Computed values

We ran HSE06 on a magnesium dopant on an aluminum site neighboring an yttrium dopant on an aluminum site in wurtzite aluminium nitride (P63mc) (charge 0, spin 1/2, about Cs symmetry, nucleus: Al with 4 N at 1.87 to 1.90 Å, 4.52 Å from the atom with the most spin, mean of 2 alike) (remark: the isotropic part lacks core polarization) and found that its ²⁷Al isotropic hyperfine coupling constant is 1.20 MHz and its b(²⁷Al) = (A_∥ − A_iso)/2 is 1.33 MHz.
We ran PBEsol on HSE06 geometries on interstitial ruthenium in alpha-aluminium oxide (R-3c) (charge +1, spin 1/2, about Ci symmetry, nucleus: Al with 6 O at 1.81 to 2.13 Å and 1 Ru at 2.24 Å, 2.24 Å from the atom with the most spin, mean of 2 alike) (remark: the isotropic part lacks core polarization) and found that its ²⁷Al isotropic hyperfine coupling constant is -10.1 MHz and its b(²⁷Al) = (A_∥ − A_iso)/2 is 1.05 MHz.